Simulation summary

[r²SCAN+D3(BJ)] monoclinic PdNb2S6 (C2/m, monoclinic): density of states within about 0.2 eV of the Fermi level = 0.140 states/eV per atom
[WC] tetragonal BaV2PbO6 (P4/mmm, tetragonal): density of states within about 0.2 eV of the Fermi level = 0.353 states/eV per atom, spin polarisation near the Fermi level = 16.47 %, largest spin moment on one atom = 0.373 μB
[DFT (LDA)] AgSn (P4mm) (remark: doubtful): density of states within about 0.2 eV of the Fermi level = 0.298 states/eV per atom, energy relative to the CsCl type structure = -59.00 meV/atom
[DFT-r2SCAN] CuMo8 (I4/mmm), +0.5% uniaxial strain along [110]: density of states within about 0.2 eV of the Fermi level = 0.739 states/eV per atom, energy relative to the unstrained cell = 0.242 meV/atom, uniaxial stress, positive in tension = 1.024 GPa